{"compound": "RbKNa2Bi2Si2O7(CO3)2", "space_group": "P1", "method": "r2SCAN+rVV10", "magnetic moment [Bohr magnetons per atom]": 0.00}
{"compound": "YCu3O4", "space_group": "Pm-3n, No. 223", "method": "DFT (r2SCAN)", "magnetic moment [Bohr magnetons per atom]": 0.00}
{"compound": "GdBi17Sb6TeSe35", "space_group": "Pm", "method": "r2SCAN+rVV10", "remark": "the magnetic order is undecided", "magnetic moment [Bohr magnetons per atom]": 0.12}
{"compound": "NiPt17S36", "space_group": "P-1, No. 2", "method": "HSE06+D3", "magnetic moment [Bohr magnetons per atom]": 0.00}
{"compound": "ditungsten trinitride", "space_group": "P63/mcm, No. 193", "method": "DFT (r2SCAN)", "magnetic moment [Bohr magnetons per atom]": 0.00}
{"compound": "NaLiZr4N6", "space_group": "P3112", "method": "DFT (r2SCAN)", "magnetic moment [Bohr magnetons per atom]": 0.00}
{"compound": "MoSn15Ge16Si31N", "space_group": "P1, No. 1", "method": "DFT (r2SCAN)", "remark": "the magnetic order is undecided", "magnetic moment [Bohr magnetons per atom]": 0.05}
{"compound": "ZrTa2SnC2", "space_group": "P-3m1, No. 164", "method": "DFT (r2SCAN)", "magnetic moment [Bohr magnetons per atom]": 0.00}
{"compound": "BTe", "space_group": "C2/m, No. 12", "method": "HSE06+D3", "magnetic moment [Bohr magnetons per atom]": 0.00}
{"compound": "CsAsSeS5", "space_group": "Pmn21, No. 31", "method": "r2SCAN+rVV10", "magnetic moment [Bohr magnetons per atom]": 0.00}
{"compound": "Li2Mg2Te3", "space_group": "Cmcm", "method": "DFT (r2SCAN)", "magnetic moment [Bohr magnetons per atom]": 0.00}
{"compound": "Sr4HfTi3O12", "space_group": "P4/mnc, No. 128", "method": "hybrid DFT (HSE06)", "magnetic moment [Bohr magnetons per atom]": 0.00}
{"compound": "Mg12Zn7Al2", "space_group": "P-3", "method": "DFT (r2SCAN)", "magnetic moment [Bohr magnetons per atom]": 0.00}
{"compound": "Ni5Zn4Ge2", "space_group": "Immm, No. 71", "method": "DFT (r2SCAN)", "magnetic moment [Bohr magnetons per atom]": 0.00}
{"compound": "TlDyO2", "space_group": "R-3m, No. 166", "method": "hybrid DFT (HSE06)", "remark": "4f moments left out", "magnetic moment [Bohr magnetons per atom]": 0.00}
{"compound": "SrAg2GeS4", "space_group": "I222, No. 23", "method": "DFT (r2SCAN)", "magnetic moment [Bohr magnetons per atom]": 0.00}